DFT results

Fe4Au2Pd in Cmmm by EAM (force field) (remark: without LO-TO splitting) → top zone-centre optical mode 265 cm^-1
Pb2ScBiO6 in Fm-3m by MACE-MPA-0 (machine-learned potential) (remark: without LO-TO splitting) → top zone-centre optical mode 744 cm^-1
Ca3Ag2Ga in P4/mmm by PBEsol (remark: without LO-TO splitting) → top zone-centre optical mode 179 cm^-1
AuRbCs4O2Te in P4/mmm by SevenNet-0 (machine-learned potential) (remark: without LO-TO splitting) → top zone-centre optical mode 542 cm^-1